{"compound": "MgBe2H6", "space_group": "P21", "method": "r2SCANh", "remark": "the crystal is unstable", "decomposition energy per H2 released [eV per molecule]": 0.25}
{"compound": "LiAlH4", "space_group": "Cmmm, No. 65", "method": "r2SCANh", "remark": "the crystal is unstable", "decomposition energy per H2 released [eV per molecule]": 0.20}
{"compound": "Y3AlH4", "space_group": "P4/mmm, No. 123", "method": "r2SCAN", "decomposition energy per H2 released [eV per molecule]": 2.34, "mass loss as H2 in the first decomposition step [%]": 0.34}
{"compound": "NaCoH4", "space_group": "P4/mmm, No. 123", "method": "r2SCAN", "remark": "the crystal is unstable", "decomposition energy per H2 released [eV per molecule]": -0.91}
{"compound": "LiCa2RhH5", "space_group": "P4/mmm", "method": "r2SCAN", "decomposition energy per H2 released [eV per molecule]": 1.73, "mass loss as H2 in the first decomposition step [%]": 0.86}
{"compound": "Mg3Be7H20", "space_group": "Pc, No. 7", "method": "r2SCANh", "decomposition energy per H2 released [eV per molecule]": 0.26, "mass loss as H2 in the first decomposition step [%]": 9.04}
{"compound": "Ce2YH6", "space_group": "I4/mmm, No. 139", "method": "r2SCAN", "decomposition energy per H2 released [eV per molecule]": 1.99, "mass loss as H2 in the first decomposition step [%]": 1.07}
{"compound": "KGeH3", "space_group": "Pnma", "system": "species: H2, start: crystal", "method": "r2SCANh", "decomposition energy per H2 released [eV per molecule]": 0.22, "mass loss as H2 in the first decomposition step [%]": 1.76}
{"compound": "MgNiH2", "space_group": "P4/mmm, No. 123", "method": "r2SCAN", "remark": "the crystal is unstable", "decomposition energy per H2 released [eV per molecule]": -0.16}
{"compound": "TiNiH3", "space_group": "Cmcm, No. 63", "method": "r2SCAN", "decomposition energy per H2 released [eV per molecule]": 0.06, "mass loss as H2 in the first decomposition step [%]": 1.53}